DFT results

Zr6SiSb2 (P-62m, #189) was studied in optPBE-vdW (remark: doubtful: it includes the strain energy of another functional's geometry), where its formation energy from the elements equals -0.7 eV/atom.
Within HLE16, a neutral Zn vacancy in Zn2SnSe4 (P-42m) (28-atom cell) is found to have a net spin magnetic moment per cell of 2 μ_B and a largest on-site spin moment of 0.359 μ_B.
Within hybrid DFT (HSE06), the (10-11) surface of Na2ThP2 (P-3m1) (10.1 Å film) is found to have a calculated direct gap Eg,dir of 1.861 eV.
Within DFT (PBEsol), the (110) surface plane of PtPd4 (I4/m, #87) (slab thickness = 13.0 Å) is found to have an electronic DOS in a window of about ±0.2 eV centered on the Fermi energy of 1.972 states/eV per atom.